Within DFT (r2SCAN), a regular Si atom (as a self-trapping site) near the interface of SiO2 on Si(001) (model 4) (1.9 Å into the amorphous SiO2 from interface 1, at a site bonded to 4 O) (remark: one site in one model; shallow levels aren't counted) is found to have a single stable charge state over the full range of E<sub>F</sub> in the Si gap of 0.00 e.